First-principles data

When a nickel-for-carbon substitution (NiC) in 4H-silicon carbide (P6₃mc) (polytype 4H, cubic (k) C lattice site, charge state 0) is calculated with HSE06 (partly with r²SCAN force constants) + T-matrix (remark: not checked against measurements; from a small supercell, whose images affect the defect strongly), the f_res,min from the phonon scattering phase shifts, sharp or broad resonance is 3.8 THz.